formula, space group, case, theory, result, measured
beta-MoSi2, P6222, -, DFT-r2SCAN, magnetic moment 0.00 μB/atom, -
zinc-blende CoO, -, -, DFT-HSE06, calculated min. direct gap 2.51 eV, -
Zn3InGaO6, "R3m, No. 160", -, "r2SCAN, harmonic", RMS displacement of In along one axis at 298 K (r2SCAN) 0.0682 angstrom, -
CsLaZnTe3, "Cmcm, No. 63", -, "derived from AMSET without the carriers' screening of phonons (r2SCAN's bands fitted to HSE06's, with spin-orbit coupling), and from the phonons' Boltzmann equation (r2SCAN+rVV10)", "dimensionless figure of merit at 600 K, optimized over hole concentration, with the phonon thermal conductivity scaled from 300 K 0.308", -
RbCuZrTe3, "P2_1/m, No. 11", -, DFT-r2SCAN, bulk modulus K 26 GPa, -
CaBiO3, P21/c, -, a fit to the RPA's screening (on r2SCAN's bands), inverse screening length μ 1.31 Å⁻¹, -
InSbSe, Pnma, "temperature: 600, bands: hse06, carriers: holes, doping: 19", "AMSET without the carriers' screening of phonons (r2SCAN's bands fitted to HSE06's, with spin-orbit coupling)", "thermoelectric power from AMSET for 10¹⁹ holes/cm³ at 600 K 393 μV K⁻¹; p-type PF_max (AMSET, 600 K) 8.3 μW/(cm K²); p-type PF_max (AMSET, best axis, 600 K) 11.1 μW/(cm K²); AMSET p-type PF_best/PF_worst at 600 K and the optimal doping for the best axis 2.4; maximum p-type thermoelectric figure of merit at 600 K (assumed κ_L) 0.39", -
TcSi (2 2 1), "P2_13, No. 198", -, DFT-r2SCAN, surface energy 2.60 J/m2, -
LaCu2O4, "C2/c, No. 15", -, "r2SCAN+U with the gap of HSE06, with independent particles", "extinction coefficient κ of the film at a wavelength of 193 nm 0.53; n (film, λ = 193 nm) 1.82", -
Tc7Ni9, I4/mmm, (001) surface, DFT-r2SCAN, surface energy 2.74 J/m2, -
Zr6CuPb2 (20-21), "P-62m, No. 189", -, DFT-r2SCAN, surface energy 1.61 J/m2, -
CaY3In4, R-3m, (10-10) surface, r2SCAN+rVV10, surface energy 1.11 J/m2, -
MgPd2Si, Fm-3m, -, DFT-r2SCAN, E_f -0.60 eV per atom, -
MnGeO4 (1 0 0), "I4_1md, No. 109", -, r2SCAN+U, surface energy 1.15 J/m2, -
BaLaSmCuO5, Cmmm, temperature: 300, DFT-HSE06, fraction of the scattering of heat-carrying phonons arising from four-phonon (4ph) processes in an HSE06 Boltzmann transport calculation at room temperature 12.9 %; HSE06 BTE mean free path Λ_50 at 50% thermal conductivity accumulation at room temperature 10.4 nm, -
Sc2(CN2)3, R-3c, (01-12) surface, r2SCAN+rVV10, ionization potential 6.62 eV, -
graphite (C), "P6_3/mmc, No. 194", -, r2SCAN+rVV10, calculated E_gap 0.00 eV, "band gap 0.0 eV (graphite, 0 K)"
MnTiO4, P21/c, -, r2SCAN+U, shear modulus μ 123 GPa; elastic modulus (E) 315 GPa, -
Sc3CoGa5 (0 1 1), "Amm2, No. 38", -, DFT-r2SCAN, surface energy 1.43 J/m2, -
Ti2VO4, "Fdd2, No. 43", -, r2SCAN+U, "MFP above which phonons contribute half of κ_L at room temperature from the Boltzmann transport equation with r²SCAN+U 40.4 nm; Γ_4ph/Γ_total of heat-carrying phonons at room temperature (r2SCAN+U, BTE) 2.8 %; relative increase in r²SCAN+U κ_ph at room temperature with isotope scattering switched off 0.6 %", -
murdochite-type Ni6MnO8, "Fm-3m, No. 225", -, Boltzmann equation in r2SCAN+U, off-diagonal share of the phonon thermal conductivity at room temperature in an r2SCAN+U BTE calculation 3.00 %; average frequency-normalised phonon broadening at room temperature from r2SCAN+U Boltzmann transport calculations 1.60 %, -
CaMg2As2, P-3m1, -, DFT-r2SCAN, bulk modulus K 55 GPa, -
Ti3GeO8, "C222, No. 21", -, r2SCANh, calculated min. direct gap 3.70 eV; calculated band gap with SOC 3.69 eV; ρ 4.30 g/cm3; ΔE vs. competing phases 32 meV/atom, -
AgP3S6, P2/c, -, DFT-r2SCAN, mean atomic volume 23.3 Å³ per atom, -